HSE06 ΔSCF on r2SCAN+rVV10 geometries gives a Cl atom (bonded to B) of intact adsorbed BCl3 on AlN(10-10), with one NH2 on each top Al and one H on each top N (coverage 1.08 per nm²) (remark: not checked against measurements) a core-level Cl 2p3/2 binding-energy shift (relative to Cl bonded to B in gaseous BCl3) of -3.64 eV.

PBEsol ΔSCF on r2SCAN+rVV10 geometries gives a Cl atom (bonded to Al of the surface; accepting an H bond from O) of reacted HCl (split into Cl (on Al) and H (on O)) on OH-terminated α-Al₂O₃(11̄02) with terminal and bridging OH densities of 4.1 and 4.1 nm⁻², respectively (surface coverage 0.82 nm⁻²) (remark: not checked against measurements; other products may be lower) a core-level Cl 2p3/2 binding-energy shift (relative to Cl bonded to H in gaseous HCl) of -3.93 eV.

r2SCAN ΔSCF on r2SCAN+rVV10 geometries gives a Cl atom (bonded to Si, and to La of the surface) of intact adsorbed SiMe3Cl on hexagonal La₂O₃ with a bare (0001) surface (surface coverage 0.83 nm⁻²) (remark: not checked against measurements; at best metastable, as a reacted form is lower; a little less sure, as it converged slowly) a core-level Cl 2p3/2 binding-energy shift (relative to Cl bonded to Si in gaseous SiMe3Cl) of -0.54 eV and a final-state (screening) part of the Cl 2p3/2 shift (relative to Cl bonded to Si in gaseous SiMe3Cl) of -1.14 eV.

RPBE ΔSCF on r2SCAN+rVV10 geometries gives a Cl atom (bonded to 3 Ir of the surface) of the adsorbed product of the step TiCl4 → TiCl3* + Cl* on bare Ir(111) (coverage 0.98 per nm²) (remark: not checked against measurements; the product may have lower forms) a core-level Cl 2p3/2 binding-energy shift (relative to Cl bonded to Ti in gaseous TiCl4, after adding the adsorbate-free surface's work function) of -1.74 eV.

PBEsol ΔSCF on r2SCAN+rVV10 geometries gives a Cl atom (in ClMoO2; bonded to Mo) of the adsorbed product of the step N-H* + MoO2Cl2 → N-MoO2Cl* + HCl on aminated monoclinic HfO2(001), with 3.8 bridging NH2 and 3.8 bridging OH per nm² (coverage 0.95 per nm²) (remark: not checked against measurements; the surface is metastable, as it has a lower form; the product may have lower forms) a core-level Cl 2p3/2 binding-energy shift (relative to Cl bonded to Mo in gaseous MoO2Cl2) of -3.38 eV.

HSE06 ΔSCF on r2SCAN+rVV10 geometries gives a Cl atom (bonded to C of the surface) of reacted SiCl4 (split into Cl3Si (on C) and Cl (on C)) on symmetrically dimerized bare diamond(100)(2×1) surface (surface coverage 0.99 nm⁻²) (remark: not checked against measurements; other products may be lower) a core-level Cl 2p3/2 binding-energy shift (relative to Cl bonded to Si in gaseous SiCl4) of -1.65 eV.

r2SCAN ΔSCF on r2SCAN+rVV10 geometries predicts that a Cl atom (bonded to Si of the surface) of reacted ZrCl4 (split into Cl3FZr (with F from the slab, on F) and Cl (on Si)) on Si(111), with one F on each top Si atom (coverage 0.87 per nm²) (remark: not checked against measurements; an idealized termination; other products may be lower) has a core-level Cl 2p3/2 binding-energy shift (relative to Cl bonded to Zr in gaseous ZrCl4) of -0.59 eV, an initial-state part of the Cl 2p3/2 shift (relative to Cl bonded to Zr in gaseous ZrCl4) of 1.11 eV and a final-state (screening) part of the Cl 2p3/2 shift (relative to Cl bonded to Zr in gaseous ZrCl4) of -1.70 eV.